DFT results

| Compound | Symmetry | System | Functional | Remark | Result |
|---|---|---|---|---|---|
| N on Se's site in free-standing monolayer SnSe (puckered) | - | - | rev-vdW-DF2 | such values missed their lab check | transition level above valence band (+1/-1) 0.05 eV; transition level below conduction band (+1/-1) 0.96 eV; transition level relative to the vacuum level (+1/-1) -4.48 eV |
| gas-phase reaction TaHCl4 → TaCl3 + HCl | - | - | transition-state theory on PBE0-D3(BJ) | not checked against measurements; the saddle lies below the separated products; a ground state's spin is unsure | log10 of the high-pressure rate constant in s⁻¹ (200 °C) -12.8; log10 of the high-pressure rate constant in s⁻¹ (300 °C) -8.2; log10 of the high-pressure rate constant in s⁻¹ (400 °C) -4.9 |
| gaseous Ge(vinyl)3⁻ | - | singlet, anion of: trivinylgermanium | ωB97X-D3(BJ) | - | Ge-C distance (center to ligand) 2.010 Å; smallest C-Ge-C angle 95 degrees; largest C-Ge-C angle 97 degrees |
| quartz (SiO2) | P3_221 | Li interstitial, charge 0, spin 1/2, about C1 symmetry, nucleus: O with 2 Si at 1.60 to 1.65 Å, 1.65 Å from the atom with the most spin | HSE06 | this charge is never the stable one; its structure isn't quite that of the measured centre | net p spin on the atom (in its PAW sphere) 0.013 electrons |